[PET-OMat-S (machine-learned potential)] LaCoC in No. 131, neutral C-on-Co antisite defect, 24-atom cell, chemical potentials of the pure elements: formation enthalpy = 1.02 eV
[HISS] Sr2Sn, (001)-oriented film, thickness ~10 Å, Ba replacing the outermost Sr atoms: electron affinity χ = 1.88 eV
[r2SCAN] (010) K2Ni3S4 surface in No. 70, 9.9 Å thick: surface energy = 0.96 J/m2
[HSE06] Mg4SnTe2Se3 in Cm (remark: doubtful: the cell and its end members may not have kept one structure): ΔH_mix relative to Mg4SnTe5 (Imm2) and Mg4SnSe5 (Imm2) = -2.265 meV/atom
[HSE03] MgCu3Zn2 in P63/mmc, (10-10) surface, 7.2 Å film (remark: doubtful: it includes the strain energy of another functional's geometry): surface energy = 1.36 J/m2
[PBEsol] (100) YMoO3 surface in No. 62, 8.8 Å thick (remark: not the ground state; doubtful: the cells may be in different spin or electronic states, so their differences needn't come from the stated change): magnetization M = 0.03 μB per atom
[PBEsol] Pt4Au in C2/m: cell volume per atom = 15.4 Å3/atom
[r²SCAN+rVV10] PbSe2 in I4/mcm, C substituting for Se, 6.25% C: net spin magnetic moment per cell = 1.926 Bohr magnetons, largest atomic spin magnetic moment = 0.558 Bohr magnetons
[r2SCAN] Ti4Co3Pd in R-3m, (11-20) surface, 10.6 Å film (remark: doubtful): magnetization M = 0.16 μB per atom
[HSE06] Ag2Nb3Se6Te in Amm2, (010) surface, 15.2 Å film: density of states within about 0.2 eV of the Fermi energy = 0.179 states/eV per atom
[r²SCAN+SOC] Ta3Nb4 in No. 139, W incorporated on the Ta sublattice (site 1 of 2), site fraction 1/15: density of states within about 0.4 eV of the Fermi energy = 1.309 states/eV per atom
[PET-OMat-S (machine-learned potential)] Mn7As3P in No. 38: VRH shear modulus G = 46.52 GPa, Young's modulus (Voigt–Reuss–Hill average) = 122.5 GPa, maximum zone-centre vibrational frequency of the computational cell = 404.3 cm⁻¹, ΔH_mix relative to Mn7P4 (P-6m2) and Mn7As4 (P-6m2) = 18.2 meV/atom, Poisson's ratio (Hill) = 0.317, isotropic aggregate VP = 4.922 km/s
[r2SCAN] FeCu8 in No. 139 (remark: not the ground state): cell volume per atom = 11.6 Å3/atom
[PBEsol] HfNbCSn, (10-10) film, about 8 Å thick, with Al for the outermost Sn: density of states within about 0.2 eV of the Fermi energy = 0.775 states/eV per atom
[TM] Ti2MoAl5 in No. 123, neutral vacant Mo site, 32-atom cell, chemical potentials of the pure elements (remark: doubtful: it includes the strain energy of another functional's geometry): formation enthalpy = 1.01 eV
[r2SCAN] Sn5PbO8 in P2/m: median energy of optical transitions = 5.076 eV, ΔH_mix relative to Pb3O4 (Pbam) and Sn3O4 (Pbam) = 123.5 meV/atom